α-cristobalite SiO₂(101) terminated by 4.9 non-geminal single silanol groups per nm², reaction O-H* + SiH2I2 → O-SiH2I* + HI (first ligand exchange), A = 1.63 nm² per surface cell | transition-state theory on rev-vdW-DF2//r2SCAN+rVV10 (remark: r2SCAN+rVV10 missed its lab check on barriers) | log10 of the rate constant of crossing the barrier in s⁻¹ (from the adsorbed state, 300 °C): 5.7 | log10 of the rate constant of crossing the barrier in s⁻¹ (from the adsorbed state, 400 °C): 6.6
H/4H-SiC(0001) at a coverage of one H on every surface Si site, etch step (*C)3SiH + HF(g) + H2O(g) → (*C)3SiF + H2(g) + H2O(g) (HF replacing H, with H2O as the proton's relay), simulation cell of 0.98 nm² | transition-state theory on r2SCAN+rVV10 (remark: this method missed its lab check on barriers; on the hexagonally stacked one of this polytype's two terraces) | log10 of the rate constant of crossing the barrier in s⁻¹ (from the adsorbed state, 25 °C): -12.0 | log10 of the rate constant of crossing the barrier in s⁻¹ (from the adsorbed state, 250 °C): -2.6 | log10 of the rate constant of crossing the barrier in s⁻¹ (from the adsorbed state, 600 °C): 2.3